First-principles data

| Formula | Space group | Case | Method | Result |
|---|---|---|---|---|
| Y6AuS5 | C2/m | (10-1) surface, ending in Y6AuS5 over Y6AuS5 | r²SCAN | surface energy 0.79 J/m2 |
| Co0.233Rh0.767Al | Pm-3m | configurationally random alloy | r²SCAN | mean nearest neighbour distances (Co–Al) 2.52 Å; mean nearest neighbour distances (Rh–Al) 2.57 Å |